Simulation summary

single Sb_ad on Si(111) with all top-layer Si atoms singly F-terminated by HSE06+D3(BJ)//r²SCAN+rVV10 (remark: not checked against measurements; the adatom is metastable, as it's lower once it enters or rearranges the surface; an idealized termination) => adatom adsorption energy E_ads (gas-phase atom as zero, negative if bound) -0.185 eV
polar Pca2₁ phase of HfO2 with 6.25 cat.% Ba and 12.5 cat.% Ta, 0 GPa, Hf26Ta4Ba2O64 quasirandom supercell, single configuration by HSE06 hybrid DFT (remark: not checked against measurements) => BH 157 GPa, modulus of rigidity (Hill average) 95 GPa
Pt(acac)2/O2 thermal ALD of Pt on the Pt(111) substrate with an extra H2 step ending each cycle, doses: 10 Pa for 2 s then 100 Pa for 10 s then 100 Pa for 10 s, with 5 s purges, acac: acetylacetonate by a mean-field microkinetic model on r²SCAN+rVV10//rev-vdW-DF2 (worse than guessing on published processes) (remark: this model missed its lab check; the model has no sink for the precursor's carbon, so any that stays limits growth; no sign that the precursor is stable) => maximum ALD window temperature in a 50–400 °C scan 400 °C
hydroxylated α-cristobalite SiO2(101) (single silanols, 4.9 OH/nm²), band of the Si-O stretch of OH bonded to Si (the higher in wavenumber of 2 such; one mode per cell) at the reacting site before the step Al-O-H* + Hf(NMe2)4 → Al-O-Hf(NMe2)3* + HNMe2 (earlier: AlMe3 monomer binds at O-H and loses Me as CH4, then H2O replaces the grafted group's Me with OH, releasing CH4 (twice)), simulation cell of 1.6 nm² by rev-vdW-DF2 (remark: such values missed their lab check in r2SCAN+rVV10) => ν̃_harm 941 1/cm
a-InGaZnO (In:Ga:Zn = 1:3:6), O atom (bonded to 1 Ga and 3 Zn; 3.71 Å from the defect) at an O vacancy (charge 0; the missing O was bonded to 1 Ga and 2 Zn; nearest metals Zn at 1.3 Å, Ga at 1.6 Å, Ga at 2.8 Å, Zn at 2.9 Å and Zn at 3.4 Å) by r2SCAN meta-GGA (remark: not checked against measurements; a learned potential made the glass; with the core hole its sign may differ) => O 1s BE shift (initial state only) vs. mean O BE of the defect-free film 0.44 eV, O 1s BE shift (initial state only, same atom, defective minus pristine) -0.01 eV
shorted capacitor of wurtzite Al0.67Sc0.33N (0001) on Pt(111) and under Pd(111), 8 cation planes thick, ordered alloy with zigzag chains of the rarer cation, fcc Pt and fcc Pd strained to fit the film, abrupt single-domain model, at the top electrode by RPBE on r²SCAN+rVV10 geometries (remark: the same calculation in r2SCAN+rVV10 missed its lab check; includes any change in the interface's bonding) => ΔΦB for electrons (P away from electrode − P toward electrode) 0.23 eV
the reaction HI* → H* + I* on Al/Ir-terminated IrAl(110) precovered with 4.9 I per nm², 1.02 nm² cell by RPBE//rev-vdW-DF2 (remark: not checked against measurements) => reaction energy at infinite separation of the adsorbed species -0.91 eV
gaseous GaMe2(iPr-amd), name: (N,N'-diisopropylacetamidinato)dimethylgallium by G0W0@ωB97X-D3(BJ)//ωB97X-D3(BJ) => binding energy of occupied level 1, counted from the highest, with levels of like energy grouped 7.8 eV
surface step AlH(CH3)2Cl* + NiCl* → AlH(CH3)Cl* + Ni(CH3)Cl* on the aluminum-terminated (10-11) face of Ni2Al3 by harmonic transition-state theory on rev-vdW-DF2 (remark: this method missed its lab check on barriers) => log10 of the forward rate constant in s⁻¹ at 200 °C, per site at unit coverages 3.9, log10 of the forward rate constant in s⁻¹ at 300 °C, per site at unit coverages 5.2, log10 of the forward rate constant in s⁻¹ at 400 °C, per site at unit coverages 6.2, base-10 logarithm of the per-site reverse rate constant in s⁻¹ at 300 °C and unit coverages 4.0
monoclinic hafnium(IV) oxide (space group P21/c, monoclinic), Os at the Hf position (Os_Hf), charge +3, spin 1/2, about C1 symmetry, nucleus: O with 1 Os at 2.16 Å, 3 Hf at 2.19 to 2.29 Å and 1 O at 2.47 Å, 2.16 Å from the atom with the most spin by HSE06 hybrid DFT => ¹⁷O principal hyperfine coupling constant (smallest in magnitude) 0.67 MHz, ¹⁷O A-tensor eigenvalue of intermediate magnitude 2.35 MHz, oxygen-17 hyperfine interaction tensor eigenvalue farthest from zero -9.40 MHz, core correction A1c to the ¹⁷O Fermi-contact hyperfine coupling 1.78 MHz
adsorbate-free Al (111) facet, surface Al atom (bonded to H and 8 Al; 0.3 Å above the adsorbate-free surface's top heavy atom) beside the adsorbed product of the step SiH4 → SiH3* + H*, adsorption density 0.91 nm⁻² by RPBE ΔSCF on r²SCAN+rVV10 geometries (remark: its lab check passed, but had no case like this; the product may have lower forms) => Al 2p3/2 core-level binding energy relative to EF (calibrated against one experimental peak) 72.48 eV, Al 2p3/2 core-level shift with respect to the substrate line -0.16 eV
BP:S (F-43m, N_S = 6.7×10²⁰ cm⁻³, 1.56% of P sites), non-SOC calculation, ordered array of neutral impurities, host at its undoped r2SCAN lattice constants by TASK on r²SCAN geometries (remark: not checked against measurements) => height of the Fermi level above the conduction band bottom 0.194 eV
Ga substituting for As near the interface of Al2O3 with As-terminated GaAs(001), 1.5 Å into the GaAs from interface 2, the lower As-terminated (001) face of GaAs against Al2O3, at a site bonded to 1 Al + 1 As + 2 Ga, Fermi level at the VBM of GaAs, against α-Ga and grey As by HISS (remark: one site in one model; includes a wider rearrangement of the stack; not converged with the cell's size; a hybrid's energy for a metal is a doubtful reference; not checked against measurements) => defect formation energy in charge state +2 0.16 eV, defect formation energy in charge state +1 0.72 eV
N/Cu(111) at a coverage of 4.6 atoms/nm², recoil ejection of N from the surface, 0.66 nm² slab at 0 K, N launched at 5.551 eV along the outward normal from 0.03 Å below the top atom, 4 bonds to substrate Cu, single run by r²SCAN molecular dynamics => instantaneous restoring force experienced by N at time 6.31 fs 3.19 eV/Å, instantaneous restoring force experienced by N at time 13.8 fs 3.60 eV/Å, instantaneous restoring force experienced by N at time 24.16 fs 1.54 eV/Å, instantaneous restoring force experienced by N at time 35.41 fs 0.73 eV/Å, instantaneous restoring force experienced by N at time 51.41 fs 0.33 eV/Å, instantaneous restoring force experienced by N at time 71.06 fs 0.10 eV/Å
single nickel adatom at the B-type step edge, with its triangular microfacet, on gold (111) by transition-state theory on PBEsol with r²SCAN+rVV10's prefactor (remark: the same calculation in r2SCAN+rVV10 missed its lab check on barriers; the adatom is metastable, as it's lower once it enters or rearranges the surface) => periphery-diffusion hopping rate per path along the foot of the step at 25 °C 560000 s⁻¹, periphery-diffusion hopping rate per path along the foot of the step at 100 °C 1.2e+07 s⁻¹, periphery-diffusion hopping rate per path along the foot of the step at 250 °C 4e+08 s⁻¹, periphery-diffusion hopping rate per path along the foot of the step at 400 °C 2.8e+09 s⁻¹
β-Si3N4(0001) (NH2: 6.0 nm⁻², NH: 6.0 nm⁻²), band of the bend of CH bonded to two C and Ru (mixed with the C-C stretch of CH bonded to two C and Ru; the highest in wavenumber of 4 such; one mode per cell) at the reacting site after the step N-H* + Ru(EtCp)(dmpd) → N-Ru(EtCp)* + Hdmpd (dmpd = 2,4-dimethylpentadienyl), simulation cell of 1.5 nm² by GGA-PBEsol (remark: not checked against measurements; the product may have lower forms; rough, from few k-points) => IIR per cell (in-plane, x + y) 0.3 km/mol
Co at the coincidence-site interface formed by joining Ir(111) to Ti(0001), one solute per 1.02 nm² of interface, lattice-matched at 16:13 surface cells with a 13.9° twist, mismatch strain of 2.7% and 2.7% taken up by Ti by r2SCAN meta-GGA (remark: this method missed its lab check; an idealized interface, with no sites tried inside the Ti; the interface's composition is only metastable; a lower structure may exist; the conductor would break within itself first) => Rice-Wang change in work of separation per solute atom, solute on the Ir fracture surface (negative if embrittling) -0.17 eV, change in work of separation per area for cleavage that leaves the solute on iridium -0.03 J/m2
C (carbon) (space group Fd-3m, cubic), C interstitial neighboring As at a substitutional site (C_i–As_C), lowest-energy structure taken separately for each charge by DD-r²SCAN (remark: the spin is unsure) => relaxation volume ΔV_rel of the +1 charge state, Fermi energy at the valence band edge 21.2 Å3, relaxation volume for q = +1, EF at the CBM 22.0 Å3, lowest (most negative or least positive) strain derivative of the formation energy among defect orientations, (001) biaxial tension, charge state +1, Fermi level at the valence band maximum -1300 meV/%, largest (most positive) strain derivative of the formation energy among defect orientations, (001) biaxial tension, charge state +1, Fermi level at the valence band maximum -721 meV/%, strain sensitivity of the defect formation energy under [110] uniaxial tensile stress, signed minimum over orientations (q = +1, Fermi level at VBM) -689 meV/%, strain coefficient of the formation energy (tension positive) for uniaxial loading along [110] with free lateral relaxation, most positive over orientations, charge +1, Fermi level at EV -334 meV/%
a bilayer of SnSSe (Se-Sn-S from the bottom) on GaSe in AbbA AbC stacking, sites lettered from the bottom, anions in capitals, strained to a common lattice by optB86b-vdW (remark: not checked against measurements; sensitive to the choice of valence shells) => relative energy (AbbA BcA stacking taken as zero) 73.66 meV per unit cell, interlayer spacing d (between the facing atomic planes) 3.802 Å
bare RuAl (110) substrate, Ru atom (bonded to 7 C, and to 2 Al and Ru of the surface) of intact adsorbed (2,4-dimethylpentadienyl)(ethylcyclopentadienyl)ruthenium, adsorption density 1.00 nm⁻² by PBEsol ΔSCF on r²SCAN+rVV10 geometries (remark: its lab check passed, but had no case like this; partly dissociated, with a bond stretched by over 18%; less sure for a transition metal in a compound) => Ru 3d5/2 core-level shift with respect to the substrate line 1.13 eV
diffusion of the interstitial H along the coincidence interface of RuAl(110) with O-terminated α-quartz SiO2(0001), coincidence-site match of 10:6 surface cells, θ = 0°, SiO2 strain 1.1%, -1% by RPBE (remark: the same calculation in r2SCAN missed its lab check; an idealized interface; some host atoms leave their sites in the lowest form; not relaxed in its magnetic state; the interface was relaxed in a higher electronic state) => defect formation energy at the boundary minus that of the same defect in bulk RuAl -1.05 eV
shorted capacitor of polar (Pca21) Hf0.5Zr0.5O2 (001) on Ti-ended TiN(111) and under Al(111), 8 cation planes thick, ordered alloy, rock-salt TiN and fcc Al strained to fit the film, abrupt single-domain model, polarization counted from cubic fluorite, polarized toward the top interface, planes counted from the interface that the polarization points away from by r²SCAN+rVV10 (remark: not checked against measurements; the top electrode is strained by up to 6.9%; an electrode reconstructed) => N(EF) in cation plane 7 0.0099 per eV per cation, N(EF) in cation plane 8 0.21 per eV per cation
low-density amorphous InGaZnO4 (4.75 g/cm³), O atom (neighbours Ga at 1.83 Å (which has 4 O), Zn at 2.00 Å (4 O), In at 2.06 Å (5 O)), melt-quench model no. 7, without defects, 1 eV smearing, energy calibration from the experimental ZnO peak position by r²SCAN with a full core hole (remark: not checked against measurements; a learned potential made the glass) => O K-edge absorption cross section at the 1st of 4 peaks 1.20 Mb, absolute height of the 2nd of 4 peaks in the oxygen K-edge absorption spectrum 0.74 Mb, O K-edge NEXAFS cross section at the 3rd of 4 maxima 0.39 Mb, O K-edge NEXAFS peak height (absolute cross section, 4th of 4 peaks) 0.45 Mb
wurtzite zinc monoxide, N at the O position neighboring Cu at the Zn position (N_O–Cu_Zn), charge +3, spin 1/2, about Cs symmetry, nucleus: O with 1 N at 1.25 Å, 1.25 Å from the atom with the most spin by r²SCAN on HSE06 geometries (remark: may be spin-contaminated; in a test radical the isotropic part was over 25% off the all-electron value) => isotropic part of the ¹⁷O hyperfine tensor -49.9 MHz, ¹⁷O dipolar hyperfine coupling T (A∥ = a_iso + 2T) 31.8 MHz
the aqueous cleavage of the Si-O bond of SiF3-OAl(OH)2(H2O) (a cluster model of a silicate of Al) by water (helped by H3PO4), 3 further explicit waters, etchant at 1 mol/L, associative path by r²SCAN-D4/SMD//B3LYP-D4 (remark: this method missed its lab check; includes the metal's uptake of water; the metal may hold too few waters; forms with a further bridge, which can be much lower, were left out) => ΔG‡ of TS4 (Si–O bond scission) measured from the separated reactants at 25 °C 1.1 kJ/mol, ΔG of the product complex vs. separated reactants (25 °C) -46.0 kJ/mol
additional palladium atom in the amorphous Ru50Zr50 matrix, optimized from starting points in the largest free-volume pockets, avg. over sites by r2SCAN meta-GGA (remark: a learned potential made the glass) => net atomic charge of Pd at its resting site from Bader analysis -1.21 e, Bader atomic volume of Pd in the relaxed resting position 21.1 Å3, magnetic moment of Pd at rest 0 Bohr magnetons, equilibrium distance between Pd and the closest atom 2.64 Å
H interstitial defect in amorphous SnO2, EF = E_CBM, μ = ½E(H2) by HSE06 hybrid DFT (remark: a learned potential made the glass; the activation energy is too high, to judge by measurements on In-Ga-Zn oxides) => standard deviation over samples of the lowest formation energy plus long-range migration barrier, charge +1 0.15 eV
Si2N2O (disilicon dinitride oxide) (space group Cmc21, orthorhombic), Ti at the Si position (Ti_Si), total spin moment of 0 μB in the 0 charge state and 1 μB in the -1 charge state by HSE06 hybrid DFT (remark: such values missed their lab check) => energy released on relaxing charge state 0 from the equilibrium geometry of charge state -1 to its own 0.98 eV, Huang–Rhys factor for lattice relaxation after the charge-state change -1 → 0, evaluated in charge state 0 17, effective phonon energy at charge 0, 0/-1 configuration coordinate 47 meV, energy released on relaxing charge state -1 from the equilibrium geometry of charge state 0 to its own 0.96 eV, Huang–Rhys factor for lattice relaxation after the charge-state change 0 → -1, evaluated in charge state -1 18, effective phonon energy at charge -1, 0/-1 configuration coordinate 45 meV
the aqueous cleavage of the In-As bond of In(OH)2(H2O)-AsH2 (a cluster model of InAs) by acid hydrolysis with H3O⁺, 4 further explicit waters, etchant at 1 mol/L, hydrolysis by B3LYP-D4/C-PCM (remark: this method missed its lab check; the metal has fewer neighbors than in many solids, so may react far more easily than its film; the metal may hold too few waters; ωB97M-V's barriers on metals are below measured ones) => ΔG(lower → upper point) at T = 25 °C using the barrier-determining pair from ωB97M-V 92.9 kJ/mol
Ta(110) surface, no adsorbates or surface termination groups, reaction F* + BF2* → BF3 (ligand's removal by a reducing agent's fragment; following BF3 → BF2* + F*; the grafted B is bonded to three Ta of the surface), surface supercell of 1.23 nm² by transition-state theory on r²SCAN+rVV10 (remark: not checked against measurements; the products lie above the transition state) => log₁₀ of the first-order rate constant for barrier crossing at 100 °C, in s⁻¹ 1.4, log₁₀ of the first-order rate constant for barrier crossing at 200 °C, in s⁻¹ 3.7, log₁₀ of the first-order rate constant for barrier crossing at 300 °C, in s⁻¹ 5.1, log₁₀ of the first-order rate constant for barrier crossing at 400 °C, in s⁻¹ 6.2
amorphous Ga-Zn mixed oxide with a molar Ga-to-Zn ratio of 1:5, O atom (bonded to 2 Ga and 1 Zn at 1.88 to 1.92 Å), quenched, defect-free, sample ID 4 by HSE06 on r²SCAN geometries (remark: such values missed their lab check; a learned potential made the glass) => electric quadrupole coupling constant C_Q of the O-17 nucleus 4.86 MHz
ScAl (space group Pm-3m, cubic), Pd diffusion by exchange with a vacancy, substitutional on the Al site, paired with V_Al by r2SCAN meta-GGA (remark: not checked against measurements; the whole cell distorts, so it may depend on the cell's size; an upper bound; activation energies built on it missed their lab check) => activation energy for migration in three dimensions 2.81 eV, energy of the highest solute–vacancy exchange transition state above the lowest-energy solute–vacancy pair 2.43 eV